Calculated properties

the aqueous cleavage of the Si-N bond of SiH(OH)2-NHSiH3 (a cluster model of silicon nitride) by HF with HCl, 3 further explicit waters, etchant at 1 mol/L, its parts already together, associative path / r2SCAN-D4/SMD//B3LYP-D4 (remark: this method missed its lab check) / Gibbs free energy of the reactant complex relative to the separated reactants at 25 °C: 6.2 kJ/mol / Gibbs free energy of the first transition state (Si-F bond formation and H transfer) relative to the separated reactants at 25 °C: 24.5 kJ/mol / Gibbs free energy of the intermediate (adduct) relative to the separated reactants at 25 °C: -26.5 kJ/mol / ΔG(isolated reactants → transition state 2) for cleavage of the Si–N bond at 25 °C: -21.0 kJ/mol / relative Gibbs energy of the post-reaction complex (25 °C, separated reactants as zero): -73.9 kJ/mol
cleavage of the Si–N bond of the silicon nitride cluster model Si(OH)₃-NHSi(NH₂)₃ by HF in aqueous solution, 1 M etchant, 3 more waters treated explicitly, associative channel / PBE0-D3(BJ)/SMD//B3LYP-D4 (remark: this method missed its lab check) / Gibbs free energy of the reactant complex relative to the separated reactants at 25 °C: -18.8 kJ/mol / ΔG_TS1 relative to the sum of the isolated reactants (Si–F bond making, T = 25 °C): 38.1 kJ/mol / Gibbs free energy of the intermediate (adduct) relative to the separated reactants at 25 °C: -10.7 kJ/mol / ΔG(isolated reactants → transition state 2) for cleavage of the Si–N bond at 25 °C: -5.7 kJ/mol / relative Gibbs energy of the post-reaction complex (25 °C, separated reactants as zero): -36.1 kJ/mol
water-only wet etch step on an oxidized Nb nitride surface (cluster NbO(OH)₂-NHNbO(OH)₂, Nb-N bond hydrolyzed), +3 explicit H2O, pure H2O, hydrolysis / LC-ωPBE-D3(BJ)/SMD//B3LYP-D4 (remark: this method missed its lab check; includes the metal's uptake of water; the metal may hold too few waters; forms with a further bridge, which can be much lower, were left out) / Gibbs free energy of the reactant complex relative to the separated reactants at 25 °C: -85.4 kJ/mol / free energy change from the separate reactants to the Nb-N bond-breaking transition state at 25 °C: -54.2 kJ/mol / relative Gibbs energy of the post-reaction complex (25 °C, separated reactants as zero): -132.7 kJ/mol
combined attack of HF and H₃O⁺ on a SiH₃-GeH₃ cluster representing SiGe with Si–Ge bond rupture in aqueous medium, adduct-free direct pathway, 1 M etchant as a preformed complex, 3 added explicit waters / r2SCAN-D4/SMD//B3LYP-D4 (remark: this method missed its lab check) / Gibbs free energy of the reactant complex relative to the separated reactants at 25 °C: 29.5 kJ/mol / free-energy barrier from the separated reactants at 25 °C for forming Si–F and breaking Si–Ge with 3 H transfers: 118.2 kJ/mol / relative Gibbs energy of the post-reaction complex (25 °C, separated reactants as zero): -39.6 kJ/mol
Si-Si back-bond oxidation of edge Si(OH)F-Si on an H-saturated Si10 cluster mimicking a (100) silicon face, by H₂O₂ and HF in water, 3 extra explicit H2O, preassociated etchant at 1 mol/L, multistep oxidation / PBE0-D3(BJ)/SMD//B3LYP-D4 (remark: this method missed its lab check) / Gibbs free energy of the reactant complex relative to the separated reactants at 25 °C: 19.1 kJ/mol / Gibbs free energy of the first transition state (Si-O bond formation and H transfer) relative to the separated reactants at 25 °C: 54.7 kJ/mol / Gibbs free energy of the intermediate (adduct) relative to the separated reactants at 25 °C: 45.8 kJ/mol / Gibbs free energy of TS2 (Si–O formation, Si–Si and O–O cleavage, H transfer) relative to the separated reactants at 25 °C: 52.2 kJ/mol / relative Gibbs energy of the post-reaction complex (25 °C, separated reactants as zero): -486.9 kJ/mol
the aqueous cleavage of the Si-C bond of SiF3-CH2SiH3 (a cluster model of SiC or SiCO) by F⁻ with NH4⁺, 3 further explicit waters, etchant at 1 mol/L, its parts already together, associative path / r2SCAN-D4/SMD//B3LYP-D4 (remark: this method missed its lab check) / Gibbs free energy of the reactant complex relative to the separated reactants at 25 °C: 48.8 kJ/mol / Gibbs energy of the first transition state relative to the separated reactants (Si-F forms and Si-O forms, 25 °C): 74.0 kJ/mol / Gibbs free energy of the intermediate (adduct) relative to the separated reactants at 25 °C: 11.4 kJ/mol / ΔG of TS2 vs. separated reactants (Si–C cleavage + H transfer, 25 °C): 99.1 kJ/mol / relative Gibbs energy of the post-reaction complex (25 °C, separated reactants as zero): -102.9 kJ/mol
Ge–Si bond oxidation by aqueous H₂O₂/HCl in the Ge(SiH₃)₃-SiH₃ cluster model of SiGe, 3 additional explicit water molecules, 1 M preassociated etchant, single-step oxidation / LC-ωPBE-D3(BJ)/SMD//B3LYP-D4 (remark: this method missed its lab check) / Gibbs free energy of the reactant complex relative to the separated reactants at 25 °C: 32.4 kJ/mol / ΔG‡ relative to separated reactants for Ge-O bond formation, Si-O bond formation, Ge-Si bond breaking, O-O bond breaking and H transfer, 25 °C: 160.4 kJ/mol / relative Gibbs energy of the post-reaction complex (25 °C, separated reactants as zero): -404.2 kJ/mol
aqueous Si-F bond hydrolysis in the halogen-etched Si model cluster Si(SiH₃)₃-F, no extra explicit H2O, [etchant] = 1 M, direct route, no adduct / ωB97M-V/C-PCM//B3LYP-D4 (remark: this method missed its lab check) / Gibbs free energy of the reactant complex relative to the separated reactants at 25 °C: 10.7 kJ/mol / G(TS) − G(separated reactants) at 25 °C for forming Si-O, breaking Si-F and transferring H: 130.6 kJ/mol / relative Gibbs energy of the post-reaction complex (25 °C, separated reactants as zero): 32.6 kJ/mol
aqueous-phase scission of the hafnium–oxygen bond in Hf(OH)₃-OHf(OH)₃ (a molecular model for HfO₂) by the H₂PO₄⁻ ion, explicit solvation by 3 further H2O, 1 mol dm⁻³ etchant, mechanism in which the metal first coordinates the new ligand / ωB97M-V/SMD//B3LYP-D4 (remark: this method missed its lab check; includes the metal's uptake of water; the metal may hold too few waters; forms with a further bridge, which can be much lower, were left out) / Gibbs free energy of the reactant complex relative to the separated reactants at 25 °C: -96.5 kJ/mol / ΔG_TS1 relative to the sum of the isolated reactants (Hf–O bond making, T = 25 °C): -87.3 kJ/mol / Gibbs free energy of the intermediate (bond intact, new non-water ligand on the metal) relative to the separated reactants at 25 °C: -145.6 kJ/mol / Gibbs free energy of TS2 (Hf–O bond cleavage with H transfer) relative to the separated reactants at 25 °C: -101.9 kJ/mol / relative Gibbs energy of the post-reaction complex (25 °C, separated reactants as zero): -116.5 kJ/mol
H₃PO₄-assisted aqueous-phase reaction Ge(OH)₃-GeH₃ + H2O (Ge–Ge cleavage, Ge cluster model), 1 M etchant, 3 more waters treated explicitly, associative channel / ωB97M-V/C-PCM//B3LYP-D4 (remark: this method missed its lab check) / Gibbs free energy of the reactant complex relative to the separated reactants at 25 °C: 20.9 kJ/mol / Gibbs free energy of the first intermediate (adduct) relative to the separated reactants at 25 °C: 53.7 kJ/mol / Gibbs free energy ΔG at 25 °C of the second transition state, in which the Ge–O bond forms and hydrogen is transferred, referenced to infinitely separated reactants: 106.4 kJ/mol / relative Gibbs energy of the adduct INT2 (25 °C, separated reactants as zero): 97.7 kJ/mol / Gibbs free energy of TS3 (Ge-O bond cleavage) relative to the separated reactants at 25 °C: 125.7 kJ/mol / free energy of adduct intermediate IM3 with respect to the isolated reactants at 25 °C: 54.1 kJ/mol
Si-Ge bond breaking by HF(aq) in SiGe modeled as a Si(GeH₃)(SiH₃)(OH)-GeH₃ cluster, 1 M etchant, 3 more waters treated explicitly, associative channel / r2SCAN-D4/SMD//B3LYP-D4 (remark: this method missed its lab check) / Gibbs free energy of the reactant complex relative to the separated reactants at 25 °C: 15.6 kJ/mol / Gibbs free energy of the first intermediate (adduct) relative to the separated reactants at 25 °C: 50.5 kJ/mol / ΔG(isolated reactants → transition state 2) for cleavage of the Si–Ge bond at 25 °C: 72.6 kJ/mol / ΔG(separated reactants → Int2) at 25 °C, with the bond cleaved and a new substituent on the central atom: 52.8 kJ/mol / relative free energy of TS3 (2 H transfers, 25 °C, isolated reactants = 0): 47.8 kJ/mol / relative Gibbs energy of the post-reaction complex (25 °C, separated reactants as zero): -62.4 kJ/mol
the aqueous cleavage of the B-O bond of B(OH)F-OSi(OH)3 (a cluster model of borosilicate glass) by two HF, 3 further explicit waters, etchant at 1 mol/L, its parts already together, associative path / r2SCAN-D4/SMD//B3LYP-D4 (remark: this method missed its lab check) / Gibbs free energy of the reactant complex relative to the separated reactants at 25 °C: 10.0 kJ/mol / Gibbs free energy of the first transition state (B-F bond formation and H transfer) relative to the separated reactants at 25 °C: 30.6 kJ/mol / Gibbs free energy of the intermediate (adduct) relative to the separated reactants at 25 °C: -18.5 kJ/mol / relative Gibbs energy of the post-reaction complex (25 °C, separated reactants as zero): -34.3 kJ/mol
solution-phase Si-Si bond oxidation of SiF₃-SiH₂F (Si cluster model, oxidizer: H₂O₂, solvent: water), multistep oxidation in 1 M etchant with 3 extra explicit solvent waters / r2SCAN-D4/SMD//B3LYP-D4 (remark: this method missed its lab check) / Gibbs free energy of the reactant complex relative to the separated reactants at 25 °C: 9.5 kJ/mol / ΔG_TS1 relative to the sum of the isolated reactants (Si–O bond making, T = 25 °C): 16.7 kJ/mol / G(INT1) − G(separated reactants) at 25 °C with the bond intact: 7.5 kJ/mol / Gibbs free energy of the second transition state (H transfer) relative to the separated reactants at 25 °C: 4.9 kJ/mol / G(INT2) − G(separated reactants), bond intact, 25 °C: 6.0 kJ/mol / Gibbs energy of the third transition state relative to the separated reactants (2 Si-O bonds form, Si-Si breaks, O-O breaks and H transfer, 25 °C): -3.6 kJ/mol
aqueous Si–N cleavage of the Si(NH₂)(OH)₂-N(SiH₃)₂ cluster model of SiN_x with water as the reactant and NH₃ as the promoter, 1 M etchant, 3 more waters treated explicitly, associative channel / PBE0-D3(BJ)/SMD//B3LYP-D4 (remark: this method missed its lab check) / Gibbs free energy of the reactant complex relative to the separated reactants at 25 °C: 4.7 kJ/mol / Gibbs free energy of the first transition state (Si-O bond formation and H transfer) relative to the separated reactants at 25 °C: 51.7 kJ/mol / Gibbs free energy of the first intermediate (adduct) relative to the separated reactants at 25 °C: 49.2 kJ/mol / Gibbs free energy of the second transition state (H transfer) relative to the separated reactants at 25 °C: 56.4 kJ/mol / relative Gibbs energy of the adduct INT2 (25 °C, separated reactants as zero): 7.3 kJ/mol / free energy of adduct intermediate IM3 with respect to the isolated reactants at 25 °C: 56.1 kJ/mol
Ge–H bond of the SiGe model cluster Ge(SiH₃)₃–H oxidized by aqueous CH3C(O)OOH in the presence of HF, 3 additional explicit water molecules, 1 M preassociated etchant, single-step oxidation / r2SCAN-D4/SMD//B3LYP-D4 (remark: this method missed its lab check) / Gibbs free energy of the reactant complex relative to the separated reactants at 25 °C: 24.6 kJ/mol / ΔG(separated reactants → TS, 25 °C) for concerted formation of Ge–O and H–O and cleavage of Ge–H and O–O: 63.6 kJ/mol / relative Gibbs energy of the post-reaction complex (25 °C, separated reactants as zero): -327.4 kJ/mol
the aqueous cleavage of the Si-O bond of Si(CH3)F2-OSiH3 (a cluster model of a low-k organosilicate) by F⁻, 3 further explicit waters, etchant at 1 mol/L, associative path / LC-ωPBE-D3(BJ)/SMD//B3LYP-D4 (remark: this method missed its lab check) / Gibbs free energy of the reactant complex relative to the separated reactants at 25 °C: 32.5 kJ/mol / ΔG_TS1 relative to the sum of the isolated reactants (Si–F bond making, T = 25 °C): 36.7 kJ/mol / Gibbs free energy of the intermediate (adduct) relative to the separated reactants at 25 °C: 21.4 kJ/mol / relative Gibbs energy of the post-reaction complex (25 °C, separated reactants as zero): 33.2 kJ/mol
the aqueous oxidation of the Si-Si bond of Si(OH)3-SiH2BH3⁻ (a cluster model of boron-doped silicon) by H2O2, 3 further explicit waters, etchant at 1 mol/L, one-step oxidation / ωB97M-V/C-PCM//B3LYP-D4 (remark: this method missed its lab check) / Gibbs free energy of the reactant complex relative to the separated reactants at 25 °C: 15.7 kJ/mol / transition-state Gibbs free energy relative to separated reactants, formation of 2 Si-O bonds with Si-Si and O-O cleavage and 3 H transfers at 25 °C: 130.2 kJ/mol / relative Gibbs energy of the post-reaction complex (25 °C, separated reactants as zero): -540.2 kJ/mol
oxidation of the Ge–H bond in the SiGe cluster model Ge(SiH₃)₃–H by H₂SO₅ in aqueous solution, 3 additional explicit water molecules, 1 M preassociated etchant, single-step oxidation / ωB97M-V/C-PCM//B3LYP-D4 (remark: this method missed its lab check) / Gibbs free energy of the reactant complex relative to the separated reactants at 25 °C: 35.7 kJ/mol / relative Gibbs energy of the post-reaction complex (25 °C, separated reactants as zero): -354.7 kJ/mol
aqueous cleavage of the Si-H bond of Si(OSiH3)3-H (a cluster model of silicon's native oxide) by water (helped by ethylenediamine), 1 M etchant, 3 more waters treated explicitly, associative channel / r2SCAN-D4/SMD//B3LYP-D4 (remark: this method missed its lab check) / Gibbs free energy of the reactant complex relative to the separated reactants at 25 °C: 25.6 kJ/mol / Gibbs free energy of the first transition state (Si-O bond formation and H transfer) relative to the separated reactants at 25 °C: 53.6 kJ/mol / Gibbs free energy of the intermediate (adduct) relative to the separated reactants at 25 °C: 16.1 kJ/mol / ΔG(TS2) vs. separated reactants (Si-H breaks, 2 H transfers, 25 °C): 39.4 kJ/mol
hydrolysis of the Y–O bond in the Y₂O₃ cluster model YCl₂(H₂O)-OY(OH)₂(H₂O) by H2O in aqueous solution, +3 explicit H2O, pure H2O, hydrolysis / ωB97M-V/SMD//B3LYP-D4 (remark: this method missed its lab check; includes the metal's uptake of water; the metal may hold too few waters; forms with a further bridge, which can be much lower, were left out) / Gibbs free energy of the reactant complex relative to the separated reactants at 25 °C: -111.5 kJ/mol
Si-H bond cleavage in Si(SiH₃)(SnH₃)(OH)-H (a cluster model of SiGeSn) by F⁻ in aqueous solution, 1 M etchant, 3 more waters treated explicitly, associative channel / LC-ωPBE-D3(BJ)/SMD//B3LYP-D4 (remark: this method missed its lab check) / Gibbs free energy of the reactant complex relative to the separated reactants at 25 °C: 21.5 kJ/mol / Gibbs free energy of the intermediate (adduct) relative to the separated reactants at 25 °C: 40.5 kJ/mol / ΔG(TS2) vs. separated reactants (Si-H breaks, 3 H transfers, 25 °C): 94.9 kJ/mol / relative Gibbs energy of the post-reaction complex (25 °C, separated reactants as zero): -29.6 kJ/mol
solution-phase Si-Si bond oxidation of Si(SiH₃)₂(OH)-SiH₃ (Si cluster model, oxidizer: H₂O₂, solvent: water), multistep oxidation in 1 M etchant with 4 extra explicit solvent waters / LC-ωPBE-D3(BJ)/SMD//B3LYP-D4 (remark: this method missed its lab check) / Gibbs free energy of the reactant complex relative to the separated reactants at 25 °C: 16.9 kJ/mol / Gibbs free energy of the intermediate (adduct) relative to the separated reactants at 25 °C: 84.8 kJ/mol / Gibbs free energy of TS2 (Si–O formation, Si–Si and O–O cleavage, H transfer) relative to the separated reactants at 25 °C: 106.0 kJ/mol / relative Gibbs energy of the post-reaction complex (25 °C, separated reactants as zero): -489.9 kJ/mol
cleavage of the Si–N bond of the silicon nitride cluster model SiF₃-N(SiH₃)₂ by HF in aqueous solution, with 1 more explicit water and 1 M etchant, adduct-forming associative path / ωB97M-V/C-PCM//B3LYP-D4 (remark: this method missed its lab check) / Gibbs free energy of the reactant complex relative to the separated reactants at 25 °C: 31.7 kJ/mol / Gibbs free energy of the first transition state (Si-F bond formation and H transfer) relative to the separated reactants at 25 °C: 46.1 kJ/mol / Gibbs free energy of the first intermediate (adduct) relative to the separated reactants at 25 °C: 51.7 kJ/mol / Gibbs free energy of the second transition state (H transfer) relative to the separated reactants at 25 °C: 78.7 kJ/mol / relative Gibbs energy of the adduct INT2 (25 °C, separated reactants as zero): -0.5 kJ/mol / free energy of the Si–O bond-forming transition state TS3 relative to the isolated reactants at 25 °C: 10.3 kJ/mol
F⁻-induced Si–Ge bond scission in the SiGe model cluster Si(OH)₃-Ge(SiH₃)₃ in water, 1 M etchant, 3 more waters treated explicitly, associative channel / LC-ωPBE-D3(BJ)/SMD//B3LYP-D4 (remark: this method missed its lab check) / Gibbs free energy of the reactant complex relative to the separated reactants at 25 °C: 19.6 kJ/mol / ΔG_TS1 relative to the sum of the isolated reactants (Si–F bond making, T = 25 °C): 45.7 kJ/mol / Gibbs free energy of the first intermediate (adduct) relative to the separated reactants at 25 °C: 27.4 kJ/mol / ΔG(isolated reactants → transition state 2) for cleavage of the Si–Ge bond at 25 °C: 44.4 kJ/mol / ΔG(separated reactants → Int2) at 25 °C, with the bond cleaved and a new substituent on the central atom: 3.8 kJ/mol / G(TS3, H transfer) − G(isolated reactants) at 25 °C: 25.1 kJ/mol
aqueous cleavage of the Si-Sb bond of Si(OH)3-SbH2 (a cluster model of antimony-doped silicon) by F⁻, 1 M etchant, 3 more waters treated explicitly, associative channel / DLPNO-CCSD(T)/CBS//B3LYP-D4 plus ωB97M-V/SMD solvation (remark: this method missed its lab check) / Gibbs free energy of the reactant complex relative to the separated reactants at 25 °C: 21.4 kJ/mol / ΔG_TS1 relative to the sum of the isolated reactants (Si–F bond making, T = 25 °C): 43.3 kJ/mol / Gibbs free energy of the first intermediate (adduct) relative to the separated reactants at 25 °C: 12.0 kJ/mol / ΔG(separated reactants → Int2) at 25 °C, with the bond cleaved and a new substituent on the central atom: -23.3 kJ/mol / G(TS3, H transfer) − G(isolated reactants) at 25 °C: 7.4 kJ/mol / relative Gibbs energy of the post-reaction complex (25 °C, separated reactants as zero): -58.8 kJ/mol
O–O-preserving pathway for Hf–N cleavage by H₂O₂(aq) in a HfF₃-NHHf(OH)₃ cluster representing the oxidized surface of hafnium nitride, explicit solvation by 3 further H2O, 1 mol dm⁻³ etchant, mechanism in which the metal first coordinates the new ligand / LC-ωPBE-D3(BJ)/SMD//B3LYP-D4 (remark: this method missed its lab check; includes the metal's uptake of water; the metal may hold too few waters; forms with a further bridge, which can be much lower, were left out) / Gibbs free energy of the reactant complex relative to the separated reactants at 25 °C: -181.5 kJ/mol / ΔG_TS1 relative to the sum of the isolated reactants (Hf–O bond making, T = 25 °C): -156.7 kJ/mol / relative free energy ΔG of IM1 at 25 °C (bond still intact, new ligand other than water at the metal centre, separated reactants taken as zero): -192.9 kJ/mol / Gibbs free energy of the second transition state (H transfer) relative to the separated reactants at 25 °C: -192.6 kJ/mol / relative free energy of the bond-intact second intermediate bearing a new non-aqua ligand on the metal (25 °C, sum of isolated reactants set to zero): -208.6 kJ/mol / Gibbs free energy of TS3 (Hf-N bond cleavage) relative to the separated reactants at 25 °C: -134.8 kJ/mol
Si-Ge bond breaking by HF(aq) in SiGe modeled as a SiH₂(GeH₃)-GeH₃ cluster, 1 M etchant, 6 more waters treated explicitly, associative channel / ωB97M-V/SMD//B3LYP-D4 (remark: this method missed its lab check) / Gibbs free energy of the reactant complex relative to the separated reactants at 25 °C: 28.3 kJ/mol / ΔG_TS1 relative to the sum of the isolated reactants (Si–F bond making, T = 25 °C): 69.3 kJ/mol / Gibbs free energy of the first intermediate (adduct) relative to the separated reactants at 25 °C: 65.0 kJ/mol / ΔG(separated reactants → Int2) at 25 °C, with the bond cleaved and a new substituent on the central atom: 86.5 kJ/mol / relative Gibbs energy of the post-reaction complex (25 °C, separated reactants as zero): -32.6 kJ/mol
Si-O bond breaking in Si(C₂H₅)(CH₃)₂-OSiH₃ by water attack in aqueous solution, as a cluster model of a silylated oxide or low-k film, model with 3 extra explicit waters, reacting directly in pure water without forming an adduct / ωB97M-V/C-PCM//B3LYP-D4 (remark: this method missed its lab check) / Gibbs free energy of the reactant complex relative to the separated reactants at 25 °C: 27.5 kJ/mol / Gibbs energy of the transition state relative to the separated reactants (Si-O forms and Si-O breaks, 25 °C): 157.9 kJ/mol / relative Gibbs energy of the post-reaction complex (25 °C, separated reactants as zero): 31.4 kJ/mol
breaking of the Si–O bond of Si(CH₃)₂–O by H₃PO₄ in aqueous solution, in the Si(CH₃)₂O(SiH₂O)₂ ring representing a low-k organosilicate, 1 M etchant, +3 explicit H2O, direct reaction, no adduct formed / LC-ωPBE-D3(BJ)/SMD//B3LYP-D4 (remark: this method missed its lab check) / Gibbs free energy of the reactant complex relative to the separated reactants at 25 °C: 28.1 kJ/mol / free-energy barrier from the separated reactants for forming one Si–O bond and cleaving another Si–O bond with 3 hydrogen transfers at 25 °C: 94.2 kJ/mol / relative Gibbs energy of the post-reaction complex (25 °C, separated reactants as zero): 3.7 kJ/mol
wet-etch step in which aqueous NH₂O⁻ breaks the Si-H bond of SiGe (modeled as the cluster SiH(GeH₃)₂-H), 1 M etchant, 3 more waters treated explicitly, associative channel / PBE0-D3(BJ)/SMD//B3LYP-D4 (remark: this method missed its lab check) / Gibbs free energy of the reactant complex relative to the separated reactants at 25 °C: 28.6 kJ/mol / Gibbs free energy of the intermediate (adduct) relative to the separated reactants at 25 °C: 6.0 kJ/mol / ΔG(TS2) vs. separated reactants (Si-H breaks, 2 H transfers, 25 °C): 73.8 kJ/mol / relative Gibbs energy of the post-reaction complex (25 °C, separated reactants as zero): -37.1 kJ/mol
Si-O bond breaking by HF(aq) in SiGe modeled as a SiH₂(GeH₃)-OH cluster, 1 M etchant, 3 more waters treated explicitly, associative channel / DLPNO-CCSD(T)/CBS//B3LYP-D4 plus ωB97M-V/SMD solvation (remark: this method missed its lab check) / Gibbs free energy of the reactant complex relative to the separated reactants at 25 °C: 24.9 kJ/mol / Gibbs free energy of the first intermediate (adduct) relative to the separated reactants at 25 °C: 71.2 kJ/mol / relative Gibbs energy of the adduct INT2 (25 °C, separated reactants as zero): 11.6 kJ/mol / relative Gibbs energy of the post-reaction complex (25 °C, separated reactants as zero): 11.8 kJ/mol
wet-etch step cleaving the Ge-H bond of GeH(SiH₃)₂-H (SiGe cluster model) with OH⁻ and N(CH₃)₄⁺ in water, adduct-free direct pathway, 1 M etchant as a preformed complex, 3 added explicit waters / ωB97M-V/SMD//B3LYP-D4 (remark: this method missed its lab check) / Gibbs free energy of the reactant complex relative to the separated reactants at 25 °C: 25.7 kJ/mol / relative free energy of the post-cleavage intermediate carrying a new group on its center (25 °C, sum of isolated reactants set to zero): 110.4 kJ/mol / Gibbs free energy of the second transition state (H transfer) relative to the separated reactants at 25 °C: 112.4 kJ/mol / relative Gibbs energy of the post-reaction complex (25 °C, separated reactants as zero): 18.5 kJ/mol